Calculated properties

DFT-PBE predicts that ordered Ge0.5Sn0.5O2 (P21/c, no. 14) (-0.8% isotropic strain within the (001) plane) has an energy relative to the unstrained cell of 1.359 meV/atom and a mean in-plane stress, positive in tension of -2.474 GPa.
r2SCAN+D3(BJ) predicts that a 2D form of SnS2 (uniaxial ε = +4% along the shortest lattice translation) has an energy relative to the unstrained cell of 13.03 meV/atom and a uniaxial stress, positive in tension of 2.569 N/m.
PET-MAD-S 1.6 (machine-learned potential) predicts that ordered InP0.5As0.5 (I-42d, no. 122) (uniaxial [001] strain of +0.5%) has an energy relative to the unstrained cell of 0.185 meV/atom and a uniaxial stress, positive in tension of 0.322 GPa.
MACE-MPA-0 (machine-learned potential) gives a 2D form of ordered TiSe0.25S1.75 (uniaxial ε = +1.5% along the shortest lattice translation) an energy relative to the unstrained cell of 1.902 meV/atom and a uniaxial stress, positive in tension of 1.175 N/m.
GFN1-xTB (tight binding) predicts that Ag4NaBr5 (C2/m, no. 12) (+0.8% isotropic strain within the (001) plane) has an energy relative to the unstrained cell of 0.442 meV/atom and a mean in-plane stress, positive in tension of 0.365 GPa.
PET-OMat-S (machine-learned potential) predicts that Cu2SnS3 (Cc) (+2% biaxial strain in the (001) plane, other dimensions held) has an energy relative to the unstrained cell of 7.383 meV/atom and a mean in-plane stress, positive in tension of 2.764 GPa.
DFT-PBE gives Sc4YN5 (C2/m, no. 12) (-3% isotropic strain within the (010) plane) an energy relative to the unstrained cell of 31.50 meV/atom and a mean in-plane stress, positive in tension of -14.21 GPa.
PET-OMat-S (machine-learned potential) gives NiMnCs2I6 (P-3m1, no. 164) (uniaxial [1-100] strain of -1.2%) an energy relative to the unstrained cell of 0.118 meV/atom and a uniaxial stress, positive in tension of -0.142 GPa.